{"formula": "B2AsP", "sg": "P-4m2, #115", "xc": "PBEsol", "B_0 [GPa]": 155}
{"formula": "CsRb2Au3P2", "sg": "R-3m, #166", "xc": "PBEsol", "B_0 [GPa]": 24}